Calculated properties

freestanding (111)-oriented film of cubic ZrO2 (P-43m, 4 cation layers thick), clean surface, symmetry-constrained; r2SCAN+rVV10 (remark: this method missed its lab check; keeps its phase only while its symmetry is held); expansion (+) or contraction (−) of the 1–2 cation layer spacing relative to bulk (numbering starts at the face with the higher vacuum level) -1.7 %; expansion (+) or contraction (−) of the 2–3 cation layer spacing relative to bulk (numbering starts at the face with the higher vacuum level) 0.1 %; expansion (+) or contraction (−) of the 3–4 cation layer spacing relative to bulk (numbering starts at the face with the higher vacuum level) -1.8 %